When the Bi_Y defect in cubic yttrium sesquioxide (at the Y site with 6 O neighbors (average distance 2.28 Å), spin moment 1 μB in the -3 charge state and 0 μB in the -4 charge state) is calculated with r2SCAN meta-GGA (remark: one charge is never the lowest (negative U); it has rearranged away from the named sites; the same atoms are lower as another defect; such barriers missed their lab check, and real ones can be far lower), the classical barrier to electron trapping by the defect in charge state -3, from configuration-coordinate curves is 0.16 eV and the ΔE_b for e⁻ capture (Marcus), initial charge state -3 is 0.15 eV.

We ran HISS on the Li_Be defect in wurtzite beryllium monoxide (total magnetic moment 2 μB for q = +1 and 1 μB for q = 0) (remark: such barriers missed their lab check, and real ones can be far lower) and found that its classical hole capture barrier at charge 0 from the configuration coordinate diagram is 0.13 eV.

When the (H_i–Al_Zr) defect complex in hafnium zirconate (Pc, monoclinic) (M_tot = 1 μ_B at q = -1, M_tot = 0 μ_B at q = -2, metastable state at q = -1) is calculated with r2SCAN meta-GGA (remark: one charge is never the lowest (negative U); the host also self-traps holes; from an extrapolated curve; such barriers missed their lab check, and real ones can be far lower), the classical hole capture barrier at charge -2 from the configuration coordinate diagram is 0.01 eV.

When the Cu_La defect in A-type lanthanum sesquioxide (total magnetic moment 1 μB for q = +1 and 0 μB for q = 0) is calculated with HSE06 hybrid DFT (remark: it has rearranged away from the named sites; the same atoms are lower as another defect; the host also self-traps holes; from an extrapolated curve; such barriers missed their lab check, and real ones can be far lower), the classical hole capture barrier at charge 0 from the configuration coordinate diagram is 0.03 eV and the Marcus hole-capture barrier, q = 0 is 0.04 eV.

We ran r2SCAN meta-GGA on the C_O defect in alpha-aluminum(III) oxide (R-3c, rhombohedral) (total magnetic moment 0 μB for q = +4 and 1 μB for q = +3) (remark: it has rearranged away from the named sites; the same atoms are lower as another defect; an unsure charge correction; such barriers missed their lab check, and real ones can be far lower) and found that its classical hole capture barrier at charge +3 from the configuration coordinate diagram is 0.16 eV and its Marcus hole-capture barrier, q = +3 is 0.17 eV.

We ran HISS on the Te_O defect in wurtzite zinc monoxide (total magnetic moment 0 μB for q = +2 and 1 μB for q = +1) (remark: a lower electronic state was found; one vibration describes it poorly; the carrier changes its orbital on the way; such barriers missed their lab check, and real ones can be far lower) and found that its classical barrier to electron trapping by the defect in charge state +2, from configuration-coordinate curves is 0.00 eV, its ΔE_b for e⁻ capture (Marcus), initial charge state +2 is 0.01 eV, its classical hole capture barrier at charge +1 from the configuration coordinate diagram is 0.15 eV and its Marcus hole-capture barrier, q = +1 is 0.05 eV.

When the P_O defect in rutile tin(IV) oxide (P42/mnm, tetragonal) (M_tot = 0 μ_B at q = +7, M_tot = 1 μ_B at q = +6, metastable state at q = +6) is calculated with DD-r2SCAN (remark: it has rearranged away from the named sites; one charge is never the lowest (negative U); an unsure charge correction; such barriers missed their lab check, and real ones can be far lower), the classical hole capture barrier at charge +6 from the configuration coordinate diagram is 0.17 eV.

We ran HISS on the (Si_C–Mg_Si) defect complex in 4H-carborundum (P63mc, hexagonal) (on the quasi-cubic site of C and the quasi-cubic site of Si, net spin 1 μB at charge +3 and 2 μB at charge +2) (remark: it has rearranged away from the named sites; one charge is never the lowest (negative U); one vibration describes it poorly; from an extrapolated curve; such barriers missed their lab check, and real ones can be far lower) and found that its classical hole capture barrier at charge +2 from the configuration coordinate diagram is 1.19 eV.